Computed values

- InGaSe3 in Cc: PBEsol (remark: without LO-TO splitting) highest-frequency Γ mode without LO–TO splitting 267 cm⁻¹
- V4C3Si in P63/mmc: mBEEF (remark: doubtful: it includes the strain energy of another functional's geometry) formation energy per atom -0.5 eV atom⁻¹
- BiGaSe3(010) surface in P21/m, thickness t = 7.8 Å: LDA (remark: doubtful: it includes the strain energy of another functional's geometry) surface energy per unit area 0.3 J/m^2
- Mn3Co in I4/mmm: MEAM (force field) C44 65.53 GPa, Poisson's ratio (Voigt–Reuss–Hill average) 0.364, aggregate compressional wave velocity VP 5.272 km s⁻¹, transverse elastic wave velocity in the polycrystal 2.437 km s⁻¹, Debye temperature from elastic constants 358.0 K
- In5Ga2As7 in P1, germanium at the arsenic position (site 7 of 7), substitution level 1/14: LDA (remark: doubtful: it includes the strain energy of another functional's geometry) substitution energy E_sub 1.1 eV
- MgScPt4Si2 in Amm2, neutral Pt-on-Si antisite (6-fold site), 24-atom cell, from the pure elements: r²SCAN+D3(BJ)-ATM formation energy 2.2 eV
- HfTiSb in P4/nmm, neutral titanium-site vacancy, relative to the pure elements, supercell of 24 atoms: r2SCAN formation energy 1.4 eV
- CsCaHF2 in P4/mmm, strontium at the cesium position, substitution level 1/8: SevenNet-0 (machine-learned potential) substitution energy E_sub -0.5 eV